Calculated properties

With r²SCAN+rVV10, we obtain for the BN/Al2Se3 heterobilayer with polar α-In2Se3-type Al2Se3 (√7×√7 on √3×√3 cells, rotated by 11°, the polar layer strained to fit, the polar layer's dipole away from BN, which lies on its sixfold side) (remark: not checked against measurements) a valence band edge of BN relative to the vacuum below the polar layer of -4.301 eV.